Calculated properties

## O in place of N at the 180° domain wall on (11-20) in wurtzite GaN, the armchair inversion boundary, charge +1, one defect per 114 Å² of wall
r²SCAN+rVV10 results
shortest bond distance around O at the energetically preferred domain-wall site: 1.96 Å
Bader charge of O at its most stable site at the domain wall: -1.36 e
minimum bond length at O in the domain where the defect is lowest in energy: 2.02 Å
Bader partial charge of the oxygen atom in its preferred domain: -1.35 e